DFT results

IrLaGe$_2$Si (I4mm, no. 107), (100) surface, 4.4 Å film by vdW-DF2 -> vacuum work function 4.08 eV
CrV$_2$Ti (P4/mmm, no. 123), (110) surface, 4.1 Å film by DFT-PBEsol -> vacuum work function 4.52 eV
Pt$_3$LaSb (I4mm, no. 107), (100) surface, 12.5 Å film by r2SCAN+D3(BJ) -> vacuum work function 3.79 eV
CoZr$_2$Sc (Pnma, no. 62), (100) surface, 15.4 Å film by DFT (LDA) -> vacuum work function 3.73 eV
niobium(IV) sulfide (R3m, no. 160), ultrathin sheet, 1 layer by DFT-r2SCAN -> vacuum work function 5.42 eV
Ni$_2$Co$_5$ (C2/m, no. 12), (001) surface, 10.8 Å film by DFT-PBEsol -> vacuum work function 4.37 eV
AgBaSi, (11$\bar{2}$0) thin film, about 11 Å thick (on the ordered crystal's own axes), with Zn for the outermost Ag by DFT-r2SCAN -> vacuum work function 3.07 eV
ScCaSe$_2$ (R$\bar{3}$m, no. 166), (11$\bar{2}$0) surface, 7.9 Å film by mBEEF -> vacuum work function 2.74 eV
AlTa$_3$ (Cmcm, no. 63), (010) surface, 9.5 Å film by HISS+SOC -> vacuum work function 4.57 eV
W$_5$Ta$_4$Ti (P4/mmm, no. 123), (110) surface, 9.0 Å film by DFT-PBEsol -> vacuum work function 4.85 eV
Al$_3$Ir$_2$Ca$_2$ (C2/m, no. 12), (100) surface, 9.4 Å film by r2SCAN+rVV10 -> vacuum work function 3.49 eV
GaIn$_2$Zr (I4/mmm, no. 139), (100) surface, 8.2 Å film by DFT-r2SCAN -> vacuum work function 4.27 eV